Calculated properties

r2SCAN+rVV10 gives Cs2Ti2O5 in R-3m a magnetic moment per atom of 0.00 μB per atom.
r²SCAN predicts that tetragonal Mg2S4Sn in No. 139 has a V/N of 20.2 Å3/atom.
r2SCAN+rVV10 gives Si4O7S in P1 a density of 2.36 g/cc and an atomization energy per atom of 6.24 eV/atom.
optB86b-vdW predicts that orthorhombic CaI4Sn in No. 25 has a V/N of 41.0 Å3/atom.
PBEsol gives hexagonal B6Mg2Ti in No. 191 a phonon-limited resistivity along the most conductive direction at 300 K of 7.89 μΩ cm, a ratio of the largest to the smallest principal resistivity of 1.64, a ρph(77 K) from Ziman's resistivity formula of 0.17 μΩ cm, a temperature coefficient of the phonon-limited resistivity at 300 K of 0.612 % per K, a Drude transport lifetime τtr at T = 300 K of 21.0 fs and a PBEsol plasma energy of 5.07 eV.
r²SCAN gives hexagonal Ca2Ga2SiZn in No. 187 a magnetic moment per atom of 0.00 μB per atom.
r2SCAN+rVV10 gives trigonal MnTe2V in No. 164 a mh* along the heaviest direction of 1.04 m_0, a vertical energy spacing from the valence band edge to the next band below of 0.31 eV, a smallest splitting between the lowest and next conduction bands near the conduction band minimum of 0.12 eV and a smallest energy separation to the next band among states near the valence band maximum of 0.22 eV.
r2SCAN+rVV10 gives tetragonal ClHY in No. 129 a V/N of 16.8 Å3/atom.
HSE06 predicts that orthorhombic BiBrCaO2 in No. 63 has an ε(0) of 19.2.
r²SCAN predicts that tetragonal NiO2Y2 in No. 139 (remark: the magnetic order is undecided) has a site magnetic moment (max.) of 0.59 Bohr magnetons, a magnetization of 0.00 T, a modulus of the electron spin polarization P(EF) of 0.0 % and an energy gain of the FM state over the most stable alternative spin configuration of -2 meV per magnetic atom.
r²SCAN predicts that monoclinic O5Rb2Zr2 in No. 12 has a magnetic moment per atom of 0.00 μB per atom.
HSE06 gives Ba2BiNbO6 in R-3 a magnetic moment per atom of 0.00 μB per atom.
r²SCAN gives cubic H8Nb3Sc in No. 221 a ΔEf of -0.37 eV/atom.
r²SCAN gives orthorhombic Cd7Sc in No. 63 a magnetic moment per atom of 0.00 μB per atom.
PBEsol predicts that orthorhombic H4Ir2Mg3 in No. 65 has a density of 7.94 g/cc and a DOS at the Fermi level of 0.08 per eV per atom.
r²SCAN gives rhombohedral Bi2CdO6Pb in No. 146 a r2SCAN electronic dielectric constant of 6.21.
r²SCAN gives triclinic Nb4TaTe4 in No. 2 a transport spin polarization (negative if minority spins dominate) of 0.0 %, a lowest plasma frequency ωp along any direction of 1.32 eV, an ωp (maximum over directions) of 1.89 eV, a bulk resistivity times mean free path, ρ0λ of 48.9 10⁻¹⁶ Ω m², a ρ × λ (best axis) of 39.5 10⁻¹⁶ Ω m² and a ρ × λ (worst-case axis) of 69.7 10⁻¹⁶ Ω m².
r²SCAN gives tetragonal BLiTe2 in No. 122 a density of 4.81 g/cc and an atomization energy per atom of 3.35 eV/atom.
r²SCAN gives SrBi2Al2O7 in I4/mmm a high-frequency dielectric constant of 5.51, a frequency of the lowest-lying optical mode of -113 cm^-1 and an ω_max(Γ) with LO–TO splitting of 759 cm^-1.
r²SCAN predicts that tetragonal In3Zr in No. 139 has a V/N of 22.4 Å3/atom.
PBEsol predicts that tetragonal Ca2Hg2Sr in No. 139 has a ΔEf of -0.50 eV/atom.
G0W0@r2SCAN gives Li2TiO3 in Imm2 a theoretical difference between the direct and fundamental G0W0 band gaps without excitonic effects of 0.13 eV.
r²SCAN predicts that ScRhPd4H4 in Cmmm has a theoretical bandgap of 0.00 eV.
r²SCAN predicts that tetragonal AlLuMn2 in No. 139 has a ΔEf of -0.15 eV/atom.